Computed values

Crystal, Case, Theory, Remark, Pair potential V(r) at r = 0.8 Å [eV], Pair potential V(r) at r = 0.9 Å [eV], Pair potential V(r) at r = 1 Å [eV], Pair potential V(r) at r = 1.1 Å [eV], Pair potential V(r) at r = 1.2 Å [eV], Pair potential V(r) at r = 1.3 Å [eV]
carbon–rhenium neutral-atom pair in isolation, "pair energy minus the sum of the isolated-atom energies, lowest state found", scalar-relativistic LDA, "not checked against measurements; lacks spin-orbit coupling, which matters here", 120.8, 67.72, 36.29, 17.43, 6.121, -0.638